Computed values

Task: estimate the PBEsol+DMFT result for a sheet of PbMn2I6 [C2/m] (2 layers).
Answer: largest lasting moment of a d shell in the paramagnet 4.880 μB and largest instantaneous moment of a d shell 4.892 μB

Q: What does PBEsol+DMFT give for FeCoPt4Ni2 [I4/mmm, no. 139]?
A: The largest lasting moment of a d shell in the paramagnet is 2.706 μB and the largest instantaneous moment of a d shell is 2.912 μB.

Task: estimate the PBEsol+DMFT result for TiIrGa5 [P4/mmm].
Answer: largest lasting moment of a d shell in the paramagnet 0.206 μB and largest instantaneous moment of a d shell 1.653 μB

Q: What does PBEsol+DMFT give for CoPt4Zn (110) [P4/mmm, no. 123] (3.9 Å film)?
A: The largest lasting moment of a d shell in the paramagnet is 1.863 μB and the largest instantaneous moment of a d shell is 2.032 μB.

Task: estimate the PBEsol+DMFT result for Hf2CoSn (100) [P21/m, no. 11] (10.9 Å film).
Answer: largest lasting moment of a d shell in the paramagnet 0.086 μB, largest instantaneous moment of a d shell 1.436 μB and mass enhancement of the quasiparticles 1.062

Q: What does PBEsol+DMFT give for SrCdNi6O8 [Pm-3, no. 200]?
A: The largest lasting moment of a d shell in the paramagnet is 1.815 μB and the largest instantaneous moment of a d shell is 1.870 μB.

Task: estimate the PBEsol+DMFT result for CaMnRuSi2 (100) [I-4m2, no. 119] (6.0 Å film).
Answer: largest lasting moment of a d shell in the paramagnet 3.438 μB and largest instantaneous moment of a d shell 3.584 μB